* amorphous In-Ga-Zn-O (In:Ga:Zn = 1:4:1), Ga atom (bonded to 5 O; 2.38 Å from the defect) at interstitial H (charge -1; as a hydroxyl; nearest metals Ga at 2.4 Å, Ga at 2.4 Å, Ga at 2.4 Å, Ga at 2.5 Å and Ga at 2.8 Å): r2SCAN (remark: not checked against measurements; a learned potential made the glass; it may ionize in a larger cell; metals trap two of the electrons, and in HSE06 such forms are almost never as stable as charge +1; without the cell's charged background, about 0.2 eV higher per unit of positive charge; with the core hole its sign may differ) initial-state Ga 1s binding energy relative to the average for gallium in the defect-free film 0.00 eV, initial-state Ga 1s core-level binding energy shift relative to the same atom in the defect-free structure -0.08 eV
* IGZO [P2/m], Ir_Ga, no cation disorder, net spin moment per supercell 1 μB in charge state +1 and 2 μB in charge state 0: r2SCAN (remark: from an extrapolated curve; such barriers missed their lab check, and real ones can be far lower) Marcus barrier for conduction-band electron capture by the +1 charge state 0.09 eV, Marcus barrier for hole capture in charge state 0 0.04 eV
* monoclinic hafnium oxide [P2_1/c], Ti_Hf-N_O complex, most stable configuration of each charge state: r2SCAN (remark: not checked against measurements) charge-state transition level (3+/2+) referenced to the VBM 0.75 eV, pressure coefficient of the (+3/+2) transition level relative to the valence band maximum -12 meV/GPa, pressure coefficient of the depth of the (+3/+2) charge transition level below the conduction band edge 18 meV/GPa
* surface reaction CH2CHCO(ads) + O(ads) → CH2CCO(ads) + OH(ads) on Rh(111): harmonic transition-state theory on r2SCAN+rVV10//rev-vdW-DF2 (remark: the same calculation in rev-vdW-DF2 missed its lab check on barriers; the slab's lower magnetic state isn't used) log₁₀(k1/s⁻¹), forward step, per site with θ = 1 for each adsorbed reactant, T = 200 °C -3.4, log₁₀(k1/s⁻¹), forward step, per site with θ = 1 for each adsorbed reactant, T = 300 °C -0.2, log₁₀(k1/s⁻¹), forward step, per site with θ = 1 for each adsorbed reactant, T = 400 °C 2.0, log10 of the reverse rate constant in s⁻¹ at 300 °C, per site at unit coverages 2.9
* pristine Ir(111), C atom (bonded to 2 H, O and C; one of 4 alike) of intact adsorbed Si(OEt)4, areal coverage of 0.98 per square nanometer: r2SCAN+rVV10 distance from C to its nearest bonded H neighbour 1.09 Å, longest C–H bond 1.10 Å, r(C-O) 1.46 Å, C–C bond length 1.51 Å, vertical offset Δz from the highest non-H atom of the pre-adsorption surface 3.1 Å
* wurtzite AlN with Si on 6.25% of the cation sites and compensating vacancies on 2.08% of the cation sites, (0001) film at +3% biaxial strain, one quasi-random Al44Si3N48 cell: r2SCAN+rVV10 (remark: this method missed its lab check) electromechanical coupling coefficient k_t² 15.4 %
* gas-phase ion-pair formation e⁻ + CuCp(PH3) → Cu(PH3)⁺ + Cp⁻ + e⁻: PBE0-D3(BJ)//ωB97X-D3(BJ) (remark: not checked against measurements) minimum energy thermochemically required for the reaction at 0 K 7.63 eV
* molybdenum–indium neutral-atom pair in isolation, lab energies for In on stationary Mo, classical scattering off the repulsive wall of the lowest electronic state found: scalar-relativistic r2SCAN (remark: not checked against measurements) nuclear stopping cross-section εn at an incident energy of 220 eV 574 eV Å², nuclear stopping cross-section εn at an incident energy of 659 eV 1070 eV Å², nuclear stopping cross-section εn at an incident energy of 2197 eV 2010 eV Å², nuclear stopping cross-section εn at an incident energy of 6590 eV 3290 eV Å²
* gas-phase reaction CH2NCCH → CHCNCH + H: optB88-vdW//PBE0-D3(BJ) ΔH_rxn at 298 K 400.0 kJ mol⁻¹
* α-quartz silica, C_O, charge +1, spin 1/2, about C1 symmetry, nucleus: Si with 4 O at 1.59 to 1.67 Å, 2.84 Å from the atom with the most spin: HSE06 (remark: this charge is never the stable one; the isotropic part lacks core polarization) ²⁹Si isotropic hyperfine coupling constant 4.19 MHz, ²⁹Si anisotropic hyperfine parameter b (with A∥ = a + 2b) 0.70 MHz
* amorphous ZrO2 between TiN(001) electrodes, N atom (bonded to 5 Ti at 2.06 to 2.14 Å; in the electrode's outer plane) in a stack: r2SCAN ΔSCF (remark: atoms' shifts narrowly missed their lab check; one small model of the interface; the stack has a lower, rebuilt form) EB(N 1s) relative to EF, calibrated to one measured peak 396.64 eV, N 1s chemical shift from the mean binding energy in the electrode interior -0.52 eV
* clean (010)-oriented NiSi surface (Pnma convention, b shorter than a and c), Cl atom (bonded to Si of the surface; one of 2 alike) of reacted SnCl4 (split into Cl2Sn (on Ni and Si) and 2 × Cl (on Si)), areal coverage of 0.89 per square nanometer: r2SCAN+rVV10 (remark: the thin slab distorts; the surface is metastable, as it has a lower form; other products may be lower) bond length between adsorbate Cl and surface Si 2.11 Å, vertical offset Δz from the highest non-H atom of the pre-adsorption surface 2.0 Å
* Si(111), with one CH3 on each top Si atom, band of the antisymmetric deformation of CH3 bonded to Si (18 modes per cell), 1.2 nm² cell: r2SCAN+rVV10 intensity-weighted centroid of the harmonic frequencies 1443 cm^-1, harmonic frequency with H replaced by D 1043 cm^-1
* the gas-phase reaction Ti(NMe2)4 + HF → TiF(NMe2)3 + HNMe2: ωB97M(2)//PBE0-D3(BJ) (remark: not checked against measurements; the reactants first form a complex; the barrier from the reactants' complex may be much higher) ΔH^‡ at 298 K for one step, referenced to isolated reactants -40.3 kJ mol⁻¹
* gas-phase oxidative addition CoCp(CO) + CH4 → CoH(CH3)Cp(CO): transition-state theory with Eckart tunneling on PBE0-D3(BJ)//ωB97X-D3(BJ) (remark: the same calculation in ωB97M-V missed its lab check on rates; needs a change of spin, so may be far slower; may be far slower at low pressure) log10 k_HPL (singlet pathway, T = 100 °C, k in cm³/molecule/s) -26.5, log10 k_HPL (singlet pathway, T = 200 °C, k in cm³/molecule/s) -23.8, log10 k_HPL (singlet pathway, T = 300 °C, k in cm³/molecule/s) -22.0, log10 k_HPL (singlet pathway, T = 400 °C, k in cm³/molecule/s) -20.7
* arsenic incorporated at one Si lattice site 3.2 Å beneath the Mo3Si(110) surface (Si-terminated): rev-vdW-DF2 h_As above the clean-surface top atomic plane -3.22 Å, As offset from the lattice site 0.01 Å, shortest As–Mo distance 2.65 Å, partial charge on As from Bader analysis -0.75 e, largest host-lattice atomic displacement u_max 0.04 Å
* dissociative electron capture by gaseous TeBr4 to give TeBr3⁻ and atomic bromine: CCSD(T)//ωB97X-D3(BJ) (remark: not checked against measurements) minimum energy thermochemically required for the reaction at 0 K -2.04 eV
* gaseous MeCN, name: acetonitrile: ωB97M-V//ωB97X-D3(BJ) ionisation energy (vertical) 12.27 eV, IE_ad 11.86 eV
* molybdenum oxytribromide [P2_1/c]: rev-vdW-DF2 (remark: not checked against measurements; open d shells are described poorly without a U) ΔGf at 200 °C (harmonic phonons) relative to solid Mo, O2(g) at 1 bar and Br2(g) at 1 bar -0.830 eV atom⁻¹, ΔGf at 300 °C (harmonic phonons) relative to solid Mo, O2(g) at 1 bar and Br2(g) at 1 bar -0.767 eV atom⁻¹, ΔGf at 400 °C (harmonic phonons) relative to solid Mo, O2(g) at 1 bar and Br2(g) at 1 bar -0.705 eV atom⁻¹
* gas-phase reaction Pt(EtCp)2 → Pt(EtCp) + EtCp: a collision-limit estimate on ωB97M-V//PBE0-D3(BJ) (remark: not checked against measurements) upper bound on log10(k∞/s⁻¹) at 200 °C -15.3, upper bound on log10(k∞/s⁻¹) at 300 °C -8.8, upper bound on log10(k∞/s⁻¹) at 400 °C -4.3
* Mo(NH2)(OH)* → Mo(NH)(OH)* + H* on the Mo/N-terminated β-Mo2N(001) surface: optB88-vdW//rev-vdW-DF2 (remark: this method puts whole depositions too far uphill; the program warned about an electronic state) ΔE_rxn (species adsorbed separately) -0.08 eV
* AlN (wurtzite), Si content 6.25% of cation sites, compensating cation vacancies 2.08% of cation sites, unstressed, disorder represented by a single Al44Si3N48 quasirandom cell: HSE06 (remark: the same calculation in r2SCAN+rVV10 missed its lab check) electromechanical coupling coefficient k_t² 7.1 %
* a single Ir adatom at an A step (with a square microfacet) of Cu(111): transition-state theory on RPBE with r2SCAN+rVV10's prefactor (remark: the same calculation in r2SCAN+rVV10 missed its lab check on barriers; the adatom is metastable, as it's lower once it enters or rearranges the surface) per-path rate constant for interlayer hopping down the step at 25 °C 4.2e-08 s⁻¹, per-path rate constant for interlayer hopping down the step at 100 °C 0.00040 s⁻¹, per-path rate constant for interlayer hopping down the step at 250 °C 14 s⁻¹, per-path rate constant for interlayer hopping down the step at 400 °C 4700 s⁻¹
* TiO2 (anatase, (101) surface, no adsorbates), ordered monolayer of the thiol C6H6S (R-SH → RS* + H*, R = phenyl, H* on a surface anion), packing density 3.45 molecules/nm², 2 per supercell: rev-vdW-DF2 (remark: this kind of calculation missed its lab check; such changes were mostly too negative) ΔWF upon coating (vacuum-level offset, band bending not included) -0.50 eV